## ordered ZnTe₀.₂₅Se₀.₂₅S₀.₅ in Pm, superlattice, 2/2 stacking
r²SCAN results
hole conductivity effective mass (directional harmonic mean): 0.385 mₑ

## SbAsSSeI₂ in Pm, superlattice, 1/1 stacking
PBE+D3(BJ) results
hole conductivity effective mass (directional harmonic mean): 1.000 mₑ

## CsCl-type cesium bromide in Pm3̄m
LDA results
remark: doubtful
hole conductivity effective mass (directional harmonic mean): 0.997 mₑ

## Cs₂SnBr₃Cl₃ in R3m, superlattice, 1/1 stacking
MS2 results
remark: doubtful
hole conductivity effective mass (directional harmonic mean): 1.293 mₑ

## LiScSe2 in P-6m2
PBE results
hole conductivity effective mass (directional harmonic mean): 0.594 mₑ

## SnGe3S2TeSe in Pm, 2 + 2 superlattice
rev-vdW-DF2 results
hole conductivity effective mass (directional harmonic mean): 0.713 mₑ

## A-type Lu2O3 in P-3m1
mBJ results
hole conductivity effective mass (directional harmonic mean): 1.024 mₑ

## rock-salt strontium selenide
PBE results
hole conductivity effective mass (directional harmonic mean): 0.431 mₑ

## ordered Sn₀.₅Ge₀.₅Se₀.₅S₀.₅ in Pm, superlattice, 2/2 stacking
r²SCAN results
hole conductivity effective mass (directional harmonic mean): 0.347 mₑ

## Mo4S4Se3Te in Pm
rev-vdW-DF2 results
hole conductivity effective mass (directional harmonic mean): 1.014 mₑ

## ordered Hf₀.₅Zr₀.₅Sn₀.₅Si₀.₅O₄ in Pmm2, superlattice, 2/2 stacking
r²SCAN results
remark: doubtful
hole conductivity effective mass (directional harmonic mean): 1.529 mₑ

## lithium copper fluoride (LiCuF₂) in P6₃/mmc
PBE results
remark: doubtful
hole conductivity effective mass (directional harmonic mean): 7.139 mₑ

## BeBrCl in Pbam, 1 + 1 superlattice
PBE+D3(BJ) results
hole conductivity effective mass (directional harmonic mean): 2.072 mₑ

## SnMgSiGeN₄ in Cm, superlattice, 1/1 stacking
r²SCAN results
remark: doubtful
hole conductivity effective mass (directional harmonic mean): 0.653 mₑ

## CsSnClIBr in Pmmm, superlattice, 1/1 stacking
AM05 results
hole conductivity effective mass (directional harmonic mean): 0.388 mₑ

## 4H-zinc selenide
PBEsol results
hole conductivity effective mass (directional harmonic mean): 0.249 mₑ
observed: ZnSe (phase not stated): hole mass = 0.6 m_e (300 K, zincblende and wurtzite not distinguished)